Simulation summary

Na2O in Pn-3m was studied in DFT-PBEsol, where its elastic tensor component C11 equals 27.74 GPa, its elastic tensor component C12 equals 32.20 GPa and its elastic tensor component C44 equals 14.30 GPa.
Within DFT-r2SCAN, Hf2MoRu3Si3 in Amm2 is found to have a mass per unit volume of 10.38 g/cm3, a nearest-neighbor distance averaged over all atoms of 2.521 Å, an a of 3.678 Å, a lattice constant b of 10.96 Å, a cell length c of 6.673 Å and an average distance from the Hf site to its 11 nearest neighbors of 2.838 Å.
Within DFT-PBE, MgO in P42/mnm (+1% uniaxial strain along [001]) is found to have a directionally averaged hole effective mass (harmonic mean) of 2.001 m_0, an elastic strain energy of 0.486 meV/atom and a tension-positive uniaxial stress of 1.240 GPa.
Within PBE+D3(BJ), zinc-blende GaAs in F-43m (+1.5% biaxial strain in the (001) plane) is found to have a wavenumber of the lowest-lying optical phonon at the Brillouin zone centre (negative if imaginary) of 268.1 cm^-1.
Within DFT-r2SCAN, Zr2NbN3 in P-3m1 (remark: doubtful: it includes the strain energy of another functional's geometry) is found to have a ΔHf of -1.7 eV atom⁻¹.
CoAgGa in P3m1 ((10-10)-layered antiferromagnetic order) was studied in DFT-PBE, where its mass per unit volume equals 8.828 g/cm3 and its nearest-neighbor distance averaged over all atoms equals 2.549 Å.
L10 FePt (-0.8% equibiaxial strain in (001)) was studied in SevenNet-0 (machine-learned potential) (remark: without LO-TO splitting), where its highest phonon wavenumber at q = 0 (without LO–TO splitting) equals 137 cm^-1.
Cd2SeTe in R3m was studied in PET-OMAD-S+D3(BJ) (machine-learned potential), where its atomic volume equals 30 Å³/atom.